Computed values

crystal & system & theory & remark & result \\
\hline
free pair of neutral carbon and argon atoms & lowest state identified, spin-unrestricted SCF & scalar-relativistic MP2 & unlike r2SCAN's & net number of unpaired spins (0.1 Å apart) 2 \\
free pair of neutral arsenic and thallium atoms & lowest state identified, spin-unrestricted SCF & scalar-relativistic r2SCAN & spin-contaminated, so the true ground state's may differ & net number of unpaired spins (0.4 Å apart) 0.00 \\
free pair of neutral argon and potassium atoms & lowest state identified, spin-unrestricted SCF & scalar-relativistic r2SCAN & - & net number of unpaired spins (2.2 Å apart) 1; net number of unpaired spins (2.4 Å apart) 1; net number of unpaired spins (2.6 Å apart) 1; net number of unpaired spins (2.8 Å apart) 1; net number of unpaired spins (3 Å apart) 1; net number of unpaired spins (3.25 Å apart) 1 \\
free pair of neutral helium and iodine atoms & lowest state identified, spin-unrestricted SCF & scalar-relativistic r2SCAN & - & net number of unpaired spins (0.1 Å apart) 1; net number of unpaired spins (0.125 Å apart) 1; net number of unpaired spins (0.15 Å apart) 1; net number of unpaired spins (0.2 Å apart) 1; net number of unpaired spins (0.25 Å apart) 1; net number of unpaired spins (0.3 Å apart) 1 \\
free pair of neutral arsenic and barium atoms & lowest state identified, spin-unrestricted SCF & scalar-relativistic r2SCAN & - & net number of unpaired spins (0.7 Å apart) 5; net number of unpaired spins (0.8 Å apart) 1; net number of unpaired spins (0.9 Å apart) 1; net number of unpaired spins (1 Å apart) 1; net number of unpaired spins (1.1 Å apart) 1; net number of unpaired spins (1.2 Å apart) 1 \\
an isolated pair of neutral Y and La atoms & lowest electronic state found, spin-unrestricted & scalar-relativistic r2SCAN & - & net number of unpaired spins (0.35 Å apart) 0.00; net number of unpaired spins (0.4 Å apart) 0.00; net number of unpaired spins (0.45 Å apart) 0.00; net number of unpaired spins (0.5 Å apart) 4; net number of unpaired spins (0.6 Å apart) 2; net number of unpaired spins (0.7 Å apart) 4 \\
free pair of neutral hafnium and osmium atoms & lowest state identified, spin-unrestricted SCF & scalar-relativistic r2SCAN & - & net number of unpaired spins (0.45 Å apart) 0.00; net number of unpaired spins (0.5 Å apart) 2; net number of unpaired spins (0.6 Å apart) 2; net number of unpaired spins (0.7 Å apart) 2; net number of unpaired spins (0.8 Å apart) 2; net number of unpaired spins (1.6 Å apart) 0.00 \\
free pair of neutral nickel and krypton atoms & lowest state identified, spin-unrestricted SCF & scalar-relativistic r2SCAN & spin-contaminated, so the true ground state's may differ & net number of unpaired spins (2 Å apart) 0.00 \\
an isolated pair of neutral N and Ti atoms & lowest electronic state found, spin-unrestricted & scalar-relativistic Hartree-Fock & unlike r2SCAN's & net number of unpaired spins (0.4 Å apart) 3 \\
free pair of neutral vanadium and lead atoms & lowest state identified, spin-unrestricted SCF & scalar-relativistic r2SCAN & spin-contaminated, so the true ground state's may differ & net number of unpaired spins (1.2 Å apart) 1; net number of unpaired spins (1.3 Å apart) 3; net number of unpaired spins (1.4 Å apart) 3; net number of unpaired spins (1.5 Å apart) 3; net number of unpaired spins (1.6 Å apart) 3; net number of unpaired spins (1.8 Å apart) 3 \\
free pair of neutral scandium and niobium atoms & lowest state identified, spin-unrestricted SCF & scalar-relativistic CCSD(T) & unlike r2SCAN's & net number of unpaired spins (1.6 Å apart) 2; net number of unpaired spins (1.8 Å apart) 2 \\
free pair of neutral carbon and phosphorus atoms & lowest state identified, spin-unrestricted SCF & scalar-relativistic r2SCAN & - & net number of unpaired spins (0.7 Å apart) 1; net number of unpaired spins (0.8 Å apart) 1; net number of unpaired spins (0.9 Å apart) 1; net number of unpaired spins (1 Å apart) 1; net number of unpaired spins (1.1 Å apart) 1; net number of unpaired spins (1.2 Å apart) 1 \\
isolated neutral Pt–Pt atom pair & lowest state identified, spin-unrestricted SCF & scalar-relativistic r2SCAN & spin-contaminated, so the true ground state's may differ & net number of unpaired spins (0.6 Å apart) 0.00; net number of unpaired spins (0.7 Å apart) 0.00 \\
an isolated pair of neutral Be and Tl atoms & lowest electronic state found, spin-unrestricted & scalar-relativistic r2SCAN & - & net number of unpaired spins (0.15 Å apart) 1; net number of unpaired spins (0.2 Å apart) 1; net number of unpaired spins (0.25 Å apart) 1; net number of unpaired spins (0.3 Å apart) 1; net number of unpaired spins (0.35 Å apart) 1; net number of unpaired spins (0.4 Å apart) 1 \\
free pair of neutral arsenic and silver atoms & lowest state identified, spin-unrestricted SCF & scalar-relativistic LDA & the basis may hold a barely bound electron too tightly; unlike r2SCAN's & net number of unpaired spins (0.35 Å apart) 2 \\
an isolated pair of neutral C and Os atoms & lowest electronic state found, spin-unrestricted & scalar-relativistic r2SCAN & - & net number of unpaired spins (1.3 Å apart) 2; net number of unpaired spins (1.4 Å apart) 2; net number of unpaired spins (1.5 Å apart) 2 \\